First-principles data

trigonal ZrHf2Se4Te2 (P3m1, trigonal), at a pressure of 2 GPa | r2SCAN+rVV10 | relative change in volume ΔV/V0 -5.478 %
B7P2Bi3Sb2 (R3m), at 5 GPa | r2SCAN | relative change in volume ΔV/V0 -4.315 %
tetragonal BSi2As (I-42d, tetragonal), at a pressure of 3 GPa | HSE06 | relative change in volume ΔV/V0 -2.430 %
rhombohedral Ba2NF (R-3m, rhombohedral), at a pressure of 2 GPa | r2SCAN | relative change in volume ΔV/V0 -3.460 %
rhombohedral Cd3MgS2Se2 (R3m, rhombohedral), at a pressure of 4.5 GPa | r2SCAN | relative change in volume ΔV/V0 -6.798 %
tetragonal Cu2ScInO2Te2 (P4mm, tetragonal), at a pressure of 15 GPa | r2SCAN | relative change in volume ΔV/V0 -14.22 %
PtPdSi4 (P4/mmm), at 10 GPa | r2SCAN | relative change in volume ΔV/V0 -5.777 %
C40 tantalum digermanide, at a pressure of 5 GPa | r2SCAN | relative change in volume ΔV/V0 -2.854 %
tetragonal SnZn2SiAs4 (I-42m, tetragonal), at a pressure of 1 GPa | HSE06 | relative change in volume ΔV/V0 -1.402 %
CuAlS2 (P-4m2), at 9 GPa | r2SCAN | relative change in volume ΔV/V0 -7.937 %
tetragonal Al2Ag2La (I4/mmm, tetragonal), at a pressure of 1.5 GPa | r2SCAN | relative change in volume ΔV/V0 -1.780 %
tetragonal Ru4La4Si3Ge (I4mm, tetragonal), at a pressure of 1 GPa | r2SCAN | relative change in volume ΔV/V0 -1.555 %